Q: What does DFT-r2SCAN give for Y(Zr)–La(Hf) in monoclinic HZO (No. 7) (an ordered alloy) (remark: the host may rearrange around La_Hf–Y_Zr(+2); the host may rearrange around La_Hf(+1); the host may rearrange around Y_Zr(+1))?
A: The E_bind (positive if bound) for (La(Hf)–Y(Zr))[2+] from La(Hf)[1+] + Y(Zr)[1+] is 0.21 eV.